Simulation summary

Cr6Ir7In8Al8 in Fmm2 was studied in PBE, where its net spin moment equals 0.00 μ_B/atom.
Within PBE, strontium copper ruthenium oxide (SrCu3Ru4O12) in #204 is found to have a net spin moment of 0.18 μ_B/atom.
Within PBEsol, FeRu in Pm-3m (+2% biaxial strain in the (001) plane, other dimensions held) is found to have a net spin moment of 0.00 μ_B/atom.
lithium lead chromium fluoride (LiPbCrF6) in #163 was studied in PBE+U, where its net spin moment equals 0.33 μ_B/atom.